Computed values

According to ωB97M-V/C-PCM//B3LYP-D4, the aqueous oxidation of the Ge-H bond of Ge(GeH3)(OH)2-H (a cluster model of germanium) by H2O2 (3 further explicit waters, etchant at 1 mol/L, an alternative to the lowest path found, one-step oxidation) (remark: this method missed its lab check; probably too high, as this functional overestimates saddles with a long O-O bond; ωB97M-V's barriers for Ge and SiGe are far above those from measured etch rates) has a Gibbs energy barrier at 25 °C (largest rise from the reactants or any minimum reached first) of 159.3 kJ/mol.
According to HSE06 hybrid DFT, an O vacancy near the Al2O3/In-terminated InAs(001) interface (3.2 Å into the amorphous Al2O3 from interface 2, the lower cation-terminated (001) face of InAs against Al2O3, at a site bonded to 3 Al, Fermi level at the VBM of InAs, against O2 molecules) (remark: one site in one model; includes a wider rearrangement of the stack; a nearby site is lower; a lower state of another sort isn't counted; a lower structure may be missing; not checked against measurements) has a formation energy (charge +2) of 1.91 eV.
At the rev-vdW-DF2 level, SiH3N(CH3)2 on N(CH3)2-covered, Si-terminated Mo3Si(110) (N(CH3)2 coverage 3.7 nm⁻²) (slab area 1.35 × 10⁻¹⁴ cm² per cell) (remark: this method missed its lab check on clean surfaces; the layer rearranges into a higher form than its reference, and a lower one may exist; the search may have missed a lower arrangement of the layer) shows an adsorption energy (negative if bound) of -1.30 eV and a change in adsorption energy from the clean surface (positive if weaker) of 0.97 eV.
At the rev-vdW-DF2 on r2SCAN+rVV10 geometries level, the reaction Al-O + H2 → Al-H + H-O of one molecule with one Al-O bond in a-Zr2Al2O7 (one site chosen for a low-lying TS, bond length 1.81 Å, attacked Al neighbors: 5 O, leaving O neighbors: 1 Al + 2 Zr, angles to the bond: 101°, 125°) (remark: not checked against measurements; a learned potential made the glass; the search is unsure in glasses with a metal) shows an energy of the molecule beside the bond before it reacts (relative to the free gas and the empty glass) of 0.65 eV.
According to HSE06 hybrid DFT, V_O–N complex near the a-SiO2/a-InGaZnO4 interface (a-InGaZnO4 side of interface 2, d = 6.3 Å) (remark: one site in one model; an unsure charge correction; a lower structure may be missing; includes a wider rearrangement of the stack; its depth differs with its charge; not checked against measurements) has a passivation reaction energy (negative if exothermic) exchanging atoms with N2 molecules (Fermi level at mid-gap of amorphous InGaZnO4) of 0.77 eV and a passivation reaction energy (negative if exothermic) from NH3, releasing 3/2 H2 (Fermi level at mid-gap of amorphous InGaZnO4) of 1.88 eV.
According to DD-RSH-CAM, a W substitutional on Si in Si2CN4 (Aea2) has a zero phonon line (electron capture at charge +1) of 4.14 eV, a relaxation energy (electron capture at charge +1) of 0.84 eV, a mean phonon energy (electron capture at charge +1) of 129 meV, a lower bound on the Huang Rhys factor (electron capture at charge +1) of 6.5, a classical barrier to nonradiative capture (electron capture at charge +1) of 3.23 eV and an emission peak if radiative (electron capture at charge +1) of 3.30 eV.
At the DD-r2SCAN level, the P self-interstitial in zinc-blende GaP (F-43m) (net magnetization 0 μB (q = +1), 1 μB (q = 0), metastable geometry for q = 0) (remark: other motions may carry the capture; the carrier changes its orbital on the way; such barriers missed their lab check, and real ones can be far lower) shows a Marcus capture barrier (electron capture at charge +1) of 0.04 eV.
At the G0W0@ωB97X-D3(BJ)//ωB97X-D3(BJ) level, gaseous BH2(NCO) (name: (isocyanato)borane) (remark: not checked against measurements) shows a binding energy of occupied level 7 (counted from the highest, with levels of like energy grouped) of 21.1 eV, a binding energy of occupied level 8 (counted from the highest, with levels of like energy grouped) of 29.7 eV and a binding energy of occupied level 9 (counted from the highest, with levels of like energy grouped) of 34.6 eV.
According to r2SCAN+rVV10//rev-vdW-DF2, PH2(a) → PH(a) + H(a) on the Al-terminated (100) face of NiAl (remark: not checked against measurements) has a reaction energy (each species adsorbed separately) of -0.94 eV.
At the r2SCAN on r2SCAN+rVV10 geometries level, a Hf atom (in C4H13HfN2O; bonded to O and 2 N, and to 2 O of the surface) of the adsorbed product of the step O-Hf(NMe2)3* + H2O → O-Hf(NMe2)2(OH)* + HNMe2 (earlier: Hf(NMe2)4 binds at O-H and loses NMe2 as HNMe2) on am-InGaZnO4 with a surface OH concentration of 6.9 per nm² (adsorbed at an areal density of 0.86/nm²) (remark: one small patch, and a learned potential made the glass; the surface is metastable, as it has a lower form; the product may have lower forms) shows a Bader charge of Hf (ground state) of 2.50 e, a Bader charge of Hf (with the core hole, counting its charge) of 2.57 e and an adsorbate's gain of Bader electrons with the core hole (which overstates the charge transfer) of 0.37.
According to r2SCAN on r2SCAN+rVV10 geometries, a C atom (bonded to H and 2 C, and to Co of the surface; one of 2 alike) of intact adsorbed Mo(C6H6)2 on pristine Co(0001) (adsorbed at an areal density of 1.19/nm²) (remark: partly dissociated, with a bond stretched by over 18%) has a Bader charge of C (ground state) of -0.07 e, a Bader charge of C (with the core hole, counting its charge) of -1.19 e, an adsorbate's gain of Bader electrons with the core hole (which overstates the charge transfer) of 0.96 and a range of the initial-state C 1s shifts over the like atoms (highest less lowest) of 0.29 eV.
According to transition-state theory on r2SCAN+rVV10, the reaction Sr-O + NH3 → Sr-NH2 + H-O of one molecule with one Sr-O bond in a-SrTiO3 (at one 2.5 Å bond picked as typical, with the attacked Sr bonded to 8 O, and the leaving O to 1 Ti and 4 Sr at angles of 87°, 95°, 104° and 105° to the bond) (remark: not checked against measurements; a learned potential made the glass; other bonds change too; the search is unsure in glasses with a metal; includes the molecule's move from another atom, where it may react more easily; the attacked bond doesn't fully break; no tunnelling or back reaction) has a log10 of the rate constant in s⁻¹ (once the molecule is beside the bond, 400 °C) of 4.2 and a log10 of the rate constant in s⁻¹ (once the molecule is beside the bond, 900 °C) of 8.2.
According to r2SCAN+rVV10, wurtzite AlN doped with 25% Fe on the cation sites (zero stress, one Al36Fe12N48 special quasirandom structure (SQS)) (remark: the gap is narrow, which makes responses unsure; an electronic state is unsure) has a static permittivity perpendicular to c (at fixed strain) of 9.32 and a static permittivity along c (at fixed strain) of 11.13.
According to ωB97M-V//r2SCAN+rVV10, the ligand transfer F* + B(CH3)3 → CH3* + BF(CH3)2, which hands CH3 to a top Al atom (originally bonded to 2 O and 2 F) on a-Al2O3 surface, F surface density 7.2 nm⁻² (periodic surface cell, 1.11 nm² in area) (remark: r2SCAN+rVV10 missed its lab check on barriers; one patch of a glass that a learned potential made; the surface is metastable, as it has a lower form) has an activation barrier (from the adsorbed state) of 0.68 eV, a transition-state energy (relative to the separated reactants) of 0.18 eV and a reverse barrier (from the adsorbed products) of 0.21 eV.
According to DD-PBE0 on HSE06 geometries, an Os substitutional on Mg in rock-salt MgO (charge -1, spin 1/2, about D4h symmetry, nucleus: Os with 6 O at 2.19 to 2.43 Å, part of the defect and with the most spin) (remark: transition-metal guests' couplings missed their lab check; much of the isotropic part may be the PAW potential's error; the PAW potential made test molecules' isotropic parts too large; the orbital term is left out, and may be large; the isotropic part lacks core polarization) has an isotropic ¹⁸⁹Os hyperfine coupling a of 749 MHz.
According to rev-vdW-DF2//r2SCAN+rVV10, the reaction Cl(surface) + 1/2 F2(g) → F(surface) + 1/2 Cl2(g) on partially F-substituted Ge(100)-(2×1):Cl (one Cl per dimer atom, 6.3 Cl nm⁻² exchanged for F) (periodic surface cell, 1.28 nm² in area) (remark: r2SCAN+rVV10 missed its lab check on metals) has a mean reaction energy (from zero up to this coverage) of -1.48 eV.
According to B2GP-PLYP-D3(BJ)//ωB97X-D3(BJ), the gas-phase dissociative ionization e⁻ + Rh(iPr-amd)(C2H4) → Rh(iPr-amd)⁺ + C2H4 + 2 e⁻ (iPr-amd: N,N'-diisopropylacetamidinato) (remark: not checked against measurements) has a thermochemical threshold energy at 0 K of 8.26 eV.
According to DFT (PBEsol), interstitial H in a stack of amorphous SiO2 between TaN(001) electrodes with 4.0 more O per nm² (3.2 Å inside the electrode from interface 1, 8.0×10¹³ per cm²) (remark: one site in one model; not checked against measurements) has a formation energy at the electrode's Fermi level (against H2 molecules) of 1.38 eV.
At the HSE06 on r2SCAN geometries level, bulk SnO2 (P42/mnm) in which V substitutes for 4.17 mol% of the Sn (dopant density 1.1×10²¹ cm⁻³) (periodic charge-neutral doping, pristine r2SCAN lattice constants, SOC not included) (remark: not checked against measurements) shows a calculated band gap of the undoped host of 2.828 eV.
According to ωB97X-D3(BJ), gaseous Ge(OH)(iPr-amd) (name: (N,N'-diisopropylacetamidinato)(hydroxo)germanium) has a Hirshfeld charge on the Ge atom of 0.24 e, a Hirshfeld charge on the hydroxo ligand of -0.24 e and a Hirshfeld charge on the N,N'-diisopropylacetamidinato ligand of 0.00 e.
According to RPBE//r2SCAN+rVV10, the reaction Ba(HCOO)* + F* + HCOOH(g) → Ba(HCOO)2* + HF(g) at a top Ba atom (originally bonded to 7 F) on BaF2(111) (1.48 nm² cell) (remark: not checked against measurements) has a reaction energy of the ligand's uptake of 0.45 eV.
According to r2SCAN with half a core hole, an O atom (neighbours Zn at 1.96 Å (which has 4 O), Zn at 1.98 Å (4 O), Zn at 2.01 Å (5 O), In at 2.13 Å (5 O)) in a-In–Ga–Zn–O with cation ratio In:Ga:Zn = 5:1:6 (quenched sample no. 6, free of defects, convolved with a 1 eV broadening function, energies calibrated on the observed peak of ZnO) (remark: not checked against measurements; a learned potential made the glass) has a peak cross-section of the O K-edge absorption (1st of 3 peaks) of 1.06 Mb, a peak cross-section of the O K-edge absorption (2nd of 3 peaks) of 1.21 Mb and a peak cross-section of the O K-edge absorption (3rd of 3 peaks) of 0.47 Mb.
At the r2SCAN ΔSCF on r2SCAN+rVV10 geometries level, a C atom (in C12H30MoN4; bonded to N and 3 C; one of 2 alike) of reacted Mo(NtBu)2(NMe2)2 (split into C10H24MoN3 (on W) and C2H6N (on W)) on bare W(110) (coverage 0.67 per nm²) (remark: its lab check passed, but had no case like this; other products may be lower) shows a core-level C 1s binding energy (from the Fermi level, calibrated to one measured line) of 285.85 eV.
At the rev-vdW-DF2 level, Zn substituted for a single top-layer Si atom at the Si/Ti-terminated (131) face of C54-structured TiSi2 (lattice parameters a < b < c) (remark: this method missed its lab check on pure metals) shows a substitution energy (Zn taken from solid Zn, Si returned to solid Si) of 0.57 eV and a segregation energy (from the like site 4.6 Å deep, negative if this site is favored) of -0.51 eV.
At the HSE06 hybrid DFT level, the Ti–C complex (Ti_In–C_O) in bixbyite In2O3 (Ia-3) (charge +2, spin 1/2, on the In site with 6 O at a mean 2.19 Å, about C1 symmetry, nucleus: O with 1 C at 1.37 Å and 1 Ti at 2.00 Å, 1.37 Å from the atom with the most spin) shows an isotropic ¹⁷O hyperfine coupling a of -20.2 MHz, an axial ¹⁷O hyperfine coupling b (A∥ = a + 2b) of -30.2 MHz, a quadrupole coupling eQVzz/h of ¹⁷O of -5.59 MHz, a field-gradient asymmetry η of 0.33, a net spin on the atom (in its Voronoi cell) of 0.178 electrons and a net s spin on the atom (in its PAW sphere) of 0.003 electrons.
According to HSE06+rVV10 on r2SCAN+rVV10 geometries, lone vanadium adatom on suspended monolayer 1H-MoSe2 with a molybdenum monovacancy (landing site, 80 atoms in the sheet supercell) has a highest filled level relative to the vacuum (on the atom's side) of -5.32 eV and a lowest empty level relative to the vacuum (on the atom's side) of -4.54 eV.
At the r2SCAN meta-GGA level, Hg on Ti's site in rutile TiO2 (P42/mnm) (net spin 0 μB at charge 0 and 1 μB at charge -1, in a metastable form at charge 0) (remark: one charge is never the lowest (negative U); depends on the cell's size; the host also self-traps holes; such barriers missed their lab check, and real ones can be far lower) shows a classical capture barrier from the configuration-coordinate curves (hole capture at charge -1) of 0.08 eV and a Marcus capture barrier (hole capture at charge -1) of 0.08 eV.
At the HISS level, V_O near the HfO2/Ge(001) interface (1.1 Å into the amorphous HfO2 from interface 2, the lower (001) face of Ge against HfO2, at a site bonded to 1 Ge + 1 Hf, Fermi level at the VBM of Ge, against O2 molecules) (remark: one site in one model; includes a wider rearrangement of the stack; a nearby site is lower; a lower state of another sort isn't counted; not converged with the cell's size; not checked against measurements) shows a formation energy (charge 0) of 3.27 eV.
According to r2SCAN with semicore states, an O atom (bonded to 1 In and 3 Ga at 1.90 to 2.26 Å) in amorphous In-Ga-O with In:Ga = 1:2 (sample 6, generated by quenching, no defect introduced) (remark: such values missed their lab check; a learned potential made the glass; the sign means little, as η is near 1) has a quadrupole coupling C_Q of ¹⁷O of 1.58 MHz.
According to r2SCAN meta-GGA, a freestanding 0.7 nm thick membrane with (100) surface orientation, made of Ru2Si (Pnma) (16-atomic-layer slab, Ru-terminated on both sides, unrelaxed spacing of 0.18 Å to the subsurface Si layer, T = 300 K, transport along [010], projected onto atomic spheres) (remark: magnetic here, unlike the bulk, perhaps spuriously; functionals differ widely on its moments) has a share of the ballistic conductance (layer 1 from the top, Ru) of 10.1 %, a share of the ballistic conductance (layer 2 from the top, Si) of 0.9 %, a share of the ballistic conductance (layer 3 from the top, Si) of 0.5 %, a share of the ballistic conductance (layer 4 from the top, Ru) of 12.6 %, a share of the ballistic conductance (layer 5 from the top, Ru) of 7.7 % and a share of the ballistic conductance (layer 6 from the top, Ru) of 11.2 %.
According to r2SCAN molecular dynamics, one impact of a neutral 25 eV Kr atom on bare Mo(110) (incident along the normal, aimed at a point 0.1 Å from the highest Mo atom, on a line that passes 0.10 Å from Mo at the top and 1.47 Å from Mo 2.1 Å below the top, slab at 0 K) (remark: one trajectory, not a mean) has a greatest depth of the Kr (below the host's highest atom, negative above it) of -1.44 Å, a closest approach of the projectile to any Mo atom of 1.69 Å and a greatest recoil energy of any of the slab's Mo atoms of 17.68 eV.
According to rev-vdW-DF2, TiBr4 on CH3-covered, Al-terminated Al3Ti(110) (CH3 coverage 7.1 nm⁻²) (slab area 1.4 × 10⁻¹⁴ cm² per cell) (remark: an adsorbed state may be short-lived; the layer has a lower arrangement that the search missed; the search may have missed a lower arrangement of the layer; the layer is metastable) has a longest Ti-Br bond length within the adsorbate of 2.34 Å.